According to DFT (LDA), a neutral vacant Ca site (Vac_Ca) in PtCaRa2O6 [Fm-3m] (40-atom simulation cell, with respect to the elemental phases) (remark: doubtful: it includes the strain energy of another functional's geometry) has a formation energy of 8.49 eV. At the DFT-r2SCAN level, a (010)-oriented BiLaO2Se surface [P2_1/m] (slab thickness = 6.1 Å) shows a specific surface energy of 0.70 J m-2. According to DFT-HSE06, In3Ag7 [C2/m] has an E_form of -0.06 eV atom⁻¹. According to DFT (LDA), a (110)-oriented CsCl-type IrSc surface (slab thickness = 11.3 Å) has a workfunction of 4.07 eV. At the r2SCAN+SOC level, In substituting for Sn in PtPd9Sn2 [P4/mmm] (1 in 4) shows an electronic density of states near the Fermi level (within about 0.4 eV) of 0.826 states/eV per atom. According to optB86b-vdW, Sb on the Ga site (Sb_Ga) in zinc-blende GaAs (12.5% Sb doping) (remark: doubtful) has a net μ_spin per cell of 0.216 Bohr magnetons and a largest atomic spin magnetic moment of 0.035 Bohr magnetons. At the r2SCAN+D3(BJ)-ATM level, a neutral vacant Hf site (Vac_Hf) (next to 5 Bi, 3 Hf and 1 Ti) in Bi4TiHf3 [Pmmn] (cell size N_atoms = 32) shows an electronic density of states near the Fermi level (within about 0.4 eV) of 0.709 states/eV per atom. At the DFT-r2SCAN level, RhCo3Y2B4C2 [C222] shows an E_form of -0.51 eV atom⁻¹. At the DFT-r2SCAN level, a (11-20)-oriented Ga4CdSb4S surface [R3m] (slab thickness = 4.3 Å) shows an ionization potential (IP) of 5.17 eV. According to HSE06+D3(BJ), a sheet of SbSe [C2/m] (1 layer) has an ionization potential (IP) of 4.89 eV. At the DFT-HSE06 level, a (100)-oriented KRbSb2S4 surface [C2] (slab thickness = 11.4 Å) shows an ionization potential (IP) of 5.25 eV. According to TM, a neutral Ge antisite on the Au site (Ge_Au) (4-fold site) in Au6Ba2Ge3 [P31m] (33-atom simulation cell, with respect to the elemental phases) (remark: doubtful: it includes the strain energy of another functional's geometry) has a formation energy of -0.19 eV. At the PET-OMat-S (machine-learned potential) level, a (100)-oriented CuPt2Co surface [I4/mmm] (slab thickness = 3.8 Å) shows a specific surface energy of 1.89 J m-2. According to DFT-PBEsol, the (110) surface of W5Mo3 [P4/mmm] (6.7 Å film) (remark: doubtful) has an electronic density of states near the Fermi level (within about 0.2 eV) of 0.989 states/eV per atom. At the DFT-PBEsol level, a (010)-oriented InCuSrSe3 surface [P2_1/m] (slab thickness = 6.1 Å) shows a specific surface energy of 0.58 J m-2. At the DFT-HSE06 level, a neutral vacant vanadium site (Va_V) (site 2 of 7) in Pd3V13 [Amm2] (cell size N_atoms = 32) shows an electronic density of states near the Fermi level (within about 0.4 eV) of 0.718 states/eV per atom. According to DFT-r2SCAN, a (100)-oriented BaSiTe3 surface [P-1] (slab thickness = 16.9 Å) has an ionization potential (IP) of 4.85 eV. At the DFT-r2SCAN level, a neutral Ba vacancy (site 1 of 3) in Ba5AuAg4 [P4/mmm] (40-atom cell) shows an average outward displacement of the defect's nearest neighbors of 0.566 Å and a maximum host-atom displacement of 1.256 Å. At the DFT-r2SCAN level, a neutral Ge-on-Si antisite in Zr4GeSi [P4/mcc] (24-atom cell) shows an electronic density of states near the Fermi level (within about 0.4 eV) of 0.511 states/eV per atom. At the DFT-r2SCAN level, a sheet of CrOCl shows a unit-cell parameter a of 3.190 Å, a length of lattice vector b of 3.868 Å and a distance between the outermost atomic planes of 5.072 Å. According to DFT-HSE06, a neutral vacant Cd site (Vac_Cd) (next to 4 Te) in Zn3Cd4Se2Te5 [R3m] (42-atom simulation cell, with respect to the elemental phases) (remark: doubtful: it includes the strain energy of another functional's geometry) has a formation energy of 2.85 eV. At the HSE12 level, a (11-20)-oriented Zn2KCsAs2 surface [P-3m1] (slab thickness = 10.5 Å) shows a theoretical min. direct gap of 1.795 eV. According to BEEF-vdW, a (10-11)-oriented Cr6ScGe6 surface [P6/mmm] (slab thickness = 11.5 Å) (remark: doubtful: the cells may be in different spin or electronic states, so their differences needn't come from the stated change) has a workfunction of 4.72 eV. At the DFT (LDA) level, a two-dimensional (2D) nanosheet of 12H-CdI2 [P-3m1] (1 monolayer) shows a CBM depth below vacuum of 3.71 eV. At the DFT-r2SCAN level, Cu2LiKCl4 [I222] shows a cell volume per atom of 23.7 A^3/atom. According to DFT-HSE06, Cr3Mo4 [P6/mmm] has an electronic density of states near the Fermi level (within about 0.4 eV) of 0.653 states/eV per atom. At the DFT-HSE06 level, PtTl2Cl5Br [I4mm] shows a unit-cell parameter a of 7.137 Å, a cell parameter along the c axis of 10.11 Å, a crystallographic density D_x of 5.551 g/cc, a mean nearest-neighbour (NN) spacing of 2.612 Å and a smallest interatomic separation of 2.319 Å. According to DFT-PBEsol, a neutral vacant Pt site (Vac_Pt) (site 2 of 5) in Pt12WMg3 [P4/mmm] (32-atom simulation cell, with respect to the elemental phases) has a formation energy of 1.89 eV. At the BLYP level, a neutral Zn antisite on the Se site (Zn_Se) (site 1 of 2) in ZnCd5S4Se2 [P3m1] (36-atom simulation cell, with respect to the elemental phases) (remark: doubtful: it includes the strain energy of another functional's geometry) shows a formation energy of 2.80 eV. At the r2SCAN+rVV10 level, NiNbGe [Pnma] shows an electronic density of states near the Fermi level (within about 0.4 eV) of 0.585 states/eV per atom. At the HSE06+D3(BJ) level, a sheet of NiSe2 [P-3m1] (5 layers) (remark: doubtful: this k-mesh is coarse for a metal) shows a workfunction of 5.11 eV. At the DFT-HSE06 level, In5GaNP4As [R3] shows a theoretical electronic band gap of 0.79 eV.